CsRbLi4Cl6 (space group C2/m), -0.5% biaxial strain in the (001) plane; HSE06@PBE; calculated band gap 6.4 eV
HfZr2TiO8 (space group No. 21), biaxially strained by -2% in the (001) plane; DFT (PBEsol); longest distance from Ti to its first shell of neighbours 1.994 Å; strain normal to the (001) plane 2.457 %
Zn2STe (space group R3m); DFT (PBE); elastic constant C33 105.1 GPa; elastic constant C44 22.35 GPa; Poisson's ratio (Hill average) 0.289; longitudinal speed of sound in a polycrystal 4.223 km/s; transverse speed of sound in a polycrystal 2.301 km/s; elastic Debye temperature 262.3 K
wurtzite mercuric telluride (space group No. 186); DFT (PBEsol); bulk modulus 42 GPa [experimental value: HgTe (zincblende, F-43m): bulk modulus 43 GPa]